First-principles data

compound, space group, system, method, remark, result, measured
Sn4PtIrCa2, Amm2, -, SevenNet-l3i5 (machine-learned potential), -, average volume per atom 23.3 Å3/atom, -
VAg2KO4, I-42m, "(100) facet, 14.5-Å-thick slab", mBEEF, -, E_vac − E_CBM 3.99 eV, -
AlMg5Ca6, C2/m, "Zn_{Mg} defect (site 1 of 3), 1/10 substitution", PET-OMat-S (machine-learned potential), -, substitution energy -0.26 eV, -
FeCa2N2, C2/m, "P_{N} defect (next to 2 Fe), 1/12 substitution", r2SCAN, "not the ground state; doubtful: the run may have ended in a false, metastable or unconverged electronic or spin state", "unit-cell edge length a 10.99 angstrom; cell parameter along the b axis 4.974 angstrom; lattice parameter c 7.022 angstrom; ⟨dNN⟩ (dopant site, 2-fold coordination) 2.135 angstrom; lattice volume change on a per-atom basis 5.449 %", -
AlFe3, I4/mmm, "(100) facet, 6.0-Å-thick slab", HSE06, -, computed VBM–CBM gap 0.00 eV, "bulk AlFe3 (Fm-3m): band gap 0 eV (metallic, no gap)"
Ta4ZnCa3N4O8, P-42m, -, r2SCAN50, -, computed VBM–CBM gap 5.14 eV, -
Ga3As2Sb, Cmc21, "(110) surface, 8.1 Å film", PBEsol, -, E_vac − E_CBM 3.83 eV, -
Ga2SnTe, I-42d, -, PET-OMat-S (machine-learned potential), -, elastic constant C44 24.38 GPa; polycrystalline Poisson's ratio ν (Hill average) 0.270, -
PdK2S2, Pbam, "(100) facet, 13.6-Å-thick slab", LDA, -, E_vac − E_CBM 3.40 eV, -
Zn2Rh5Ti, I4/mmm, "(100) facet, 5.9-Å-thick slab", HSE06, -, work function Φ 4.78 eV, -
Be2SnSiP4, I-4, "Ga substituting for Be (site 1 of 2), 1 in 10", HSE06, -, computed widest DOS gap near the Fermi level EF 1.551 eV; computed energy of the lowest unoccupied state relative to the highest occupied state 0.000 eV, -
AlRuMnTi, F-43m, "(110) facet, 4.2-Å-thick slab", PBEsol, doubtful, computed VBM–CBM gap 0.00 eV, -
PbSbO2I, Cmcm, "(100) facet, 8.6-Å-thick slab", LDA, -, E_vac − E_VBM 5.98 eV, -
CuYO3, Pnma, -, MACE-MPA-0 (machine-learned potential), -, formation energy from the elements -2.17 eV per atom, -
ZnSe, Pmmn, "(010) facet, 12.3-Å-thick slab", HSE12s, -, E_vac − E_VBM 6.32 eV, ZnSe (phase not stated): ionisation energy 6.82 eV (photothreshold)
BiInAg2Sn, P3m1, -, r2SCAN, -, average volume per atom 25.5 Å3/atom, -
HfPdCuSi2, I-4m2, "(100) surface, 7.5 Å film", HSE06, doubtful: it includes the strain energy of another functional's geometry, surface energy γ 2.03 J/m², -
Al8CuMoTa, Cm, "neutral V_{Al} defect (next to 8 Al, 2 Mo and 2 Ta), 33-atom supercell", optB88-vdW, "doubtful: the average over energy may be far from the value at the Fermi level itself, and can even change the other way", "near-Fermi-level density of states (DOS, window half-width ≈ 0.4 eV) 0.324 states/eV per atom", -
Zn4Pt3La2Mg, P-4m2, "neutral Zn_{i} defect, 30-atom simulation cell, with respect to the elemental phases", SOGGA, doubtful: it includes the strain energy of another functional's geometry, formation energy 0.52 eV, -
Sc3ZnO, P63/m, "neutral O vacancy, 30-atom cell", HSE06, -, "near-Fermi-level density of states (DOS, window half-width ≈ 0.4 eV) 0.722 states/eV per atom", -
NiGeP3, Cc, -, LDA, -, "near-Fermi-level density of states (DOS, window half-width ≈ 0.4 eV) 0.298 states/eV per atom", -
Ti2MgCaO6, R3, -, r2SCAN, -, unit-cell edge length a 5.182 angstrom; lattice parameter c 14.28 angstrom, -
In6P5As, C2, "(100) facet, 18.8-Å-thick slab", LDA, -, E_vac − E_VBM 5.25 eV, -
NiCo8Zr3, Cm, "neutral V_{Co} defect (site 2 of 4), 36-atom supercell", r2SCAN, doubtful: the result may have an error that comes from the set-up or the analysis, mean outward relaxation of the nearest neighbours around the defect -0.029 angstrom, -